Simulation summary

| crystal | system | functional | remark | result |
|---|---|---|---|---|
| non-crystalline In-Ga oxide of metal composition In:Ga = 1:1 | O atom (of a hydroxyl; neighbours Ga at 1.94 Å (which has 4 O), In at 2.28 Å (6 O), In at 2.40 Å (4 O); H at 1.004 Å; 1.0 Å from the defect) at interstitial H (charge -1; as a hydroxyl; nearest metals Ga at 2.3 Å, Ga at 2.6 Å, In at 2.6 Å, Ga at 2.6 Å and In at 2.7 Å) | r²SCAN ΔSCF | a learned potential made the glass; metals trap two of the electrons, and in HSE06 such forms are almost never as stable as charge +1; includes a lasting rearrangement of the glass; without the cell's charged background, about 0.2 eV higher per unit of positive charge | core-level O 1s binding-energy shift (relative to its element's mean in the defect-free film) 1.49 eV |
| amorphous SiO2/amorphous InGaZnO4 heterostructure | O atom (bonded to 1 H at 0.97 Å, 1 Ga at 1.89 Å and 1 In at 2.22 Å; bonded to the added H; 6.3 Å into the amorphous InGaZnO4 from the interface) at C on O's site with added H (charge +7; 4.5 Å into the amorphous InGaZnO4 from the interface) in a stack | HSE06 ΔSCF | atoms' shifts narrowly missed their lab check; one small model of the interface; includes a wider rearrangement of the stack; an unsure alignment; atoms move off their sites | core-level O 1s binding-energy shift (relative to the mean line inside the amorphous InGaZnO4 without the defect) 2.08 eV |
| non-crystalline Ga-Zn oxide of metal composition Ga:Zn = 1:2 | O atom (of those within 4 Å) whose 1s level changes most at interstitial H (charge -1) | r²SCAN ΔSCF | not checked against measurements; a learned potential made the glass; without the cell's charged background, about 0.2 eV higher per unit of positive charge; some sites include a lasting rearrangement of the glass; most sites probably have a lower form | core-level O 1s binding-energy shift (relative to its element's mean in the defect-free film, mean over the 5 sites where it's bonded to 4 Zn) -0.68 eV |
| hydroxylated hexagonal La2O3(0001) surface at a coverage of 10.0 OH nm⁻² | surface O atom (bonded to H and 3 La; 0.3 Å below the adsorbate-free surface's top heavy atom; one of 2 alike) beside reacted SiCl4 (split into Cl3Si (on O) and Cl (on La)), coverage 0.83 per nm² | r²SCAN ΔSCF on r²SCAN+rVV10 geometries | its lab check passed, but had no case like this; one of several forms of this termination; the surface is metastable, as it has a lower form; the substrate's O line converged slowly; other products may be lower; a little less sure, as it converged slowly | core-level O 1s binding-energy shift (relative to the substrate's own line) 2.10 eV; final-state (screening) part of the O 1s shift (relative to the substrate's own line) 1.39 eV |